DFT results

1. LaSO in Cmce, -2.4% biaxial strain in the (010) plane: SCAN E_strained − E_unstrained 12.98 meV atom⁻¹, avg. in-plane stress (+ = tension) -4.449 GPa
2. Hg3Zn3Se4Te2 in #156, +3% equibiaxial strain in (0001): Stillinger-Weber (force field) E_strained − E_unstrained 13.52 meV atom⁻¹, avg. in-plane stress (+ = tension) 2.622 GPa
3. PbO2 in #62, +1.5% equibiaxial strain in (010): PBEsol E_strained − E_unstrained 2.838 meV atom⁻¹, avg. in-plane stress (+ = tension) 2.537 GPa
4. Pt4CoAl5 in #123, [001], [100] shear strain component = +3%: PET-OMat-S (machine-learned potential) E_strained − E_unstrained 3.160 meV atom⁻¹, shear stress 2.384 GPa